First-principles data

At the PBEsol level, tetragonal europium cobalt phosphide (EuCo4P3) in P4/mmm, tetragonal shows a density of states within about 0.2 eV of the Fermi level of 0.597 states/eV per atom, a spin polarisation near the Fermi level of 23.33 % and a largest spin moment on one atom of 6.663 μB.

According to r2SCAN, orthorhombic Ti2Ni3 intermetallic in Cmcm, orthorhombic has a density of states within about 0.2 eV of the Fermi level of 0.660 states/eV per atom.

According to r²SCAN-L, CoNi2Pd2Cu3 in P4mm has a density of states within about 0.2 eV of the Fermi level of 0.693 states/eV per atom, a spin polarisation near the Fermi level of -49.42 % and a largest spin moment on one atom of 1.981 μB.

According to optPBE-vdW, La3ZrIr2Rh2 in P4mm has a density of states within about 0.2 eV of the Fermi level of 0.602 states/eV per atom.